Simulation summary

Q: What does DFT-HSE06 give for a thin (110)-oriented layer of Ru2Co2NiSi10 (thickness t ≈ 9 Å (ordered-cell indices), Ir substitution at the outermost Co sites)?
A: The computed energy gap is 0.00 eV.

Q: What does HSE12 give for the (100) GaAl4P2As3 surface (#44) (d_slab = 7.9 Å)?
A: The computed energy gap is 2.09 eV.

Task: estimate the DFT-r2SCAN result for the (10-10) surface of KPbBi (P63mc) (12.1 Å film).
Answer: computed energy gap 0.00 eV

Task: estimate the PBEsol+DMFT result for the (100) FePt2Ga surface (#139) (d_slab = 7.8 Å).
Answer: computed energy gap 0.00 eV

Task: estimate the HSEsol result for Be6Hg2Mg3ZnTe12 (#8).
Answer: computed energy gap 1.58 eV

Q: What does DFT-HSE06 give for TaNi3 (#166)?
A: The computed energy gap is 0.00 eV.

Task: estimate the DFT-r2SCAN result for the (100) InGa3AlP5 surface (#44) (d_slab = 7.8 Å).
Answer: computed energy gap 1.43 eV

Q: What does DFT-r2SCAN give for the (100) Zr2Al3 surface (#43) (d_slab = 4.8 Å)?
A: The computed energy gap is 0.00 eV.

Task: estimate the DFT-HSE06 result for the (10-10) Ta2W surface (#164) (d_slab = 7.9 Å).
Answer: computed energy gap 0.00 eV

Task: estimate the r2SCAN+D3(BJ) result for the (10-10) Zn2Al7 surface (#162) (d_slab = 12.7 Å).
Answer: computed energy gap 0.00 eV

Task: estimate the evGW0@r2SCAN result for Sr3Nb2O8 (#166).
Answer: computed energy gap 6.04 eV

Q: What does WC give for the (11-20) VPdS2 surface (#187) (d_slab = 9.2 Å)?
A: The computed energy gap is 0.00 eV.

Q: What does DFT-PBEsol give for Pb4CdSe2STe2 (#8)?
A: The computed energy gap is 0.47 eV.

Q: What does evGW@r2SCAN give for Mg2TeS (#8)?
A: The computed energy gap is 3.79 eV.

Q: What does DFT-HSE06 give for Ag3Te2 (#113)?
A: The computed energy gap is 0.00 eV.

Task: estimate the HISS result for a sheet of HPbOI (C2/m) (1 layer).
Answer: computed energy gap 3.69 eV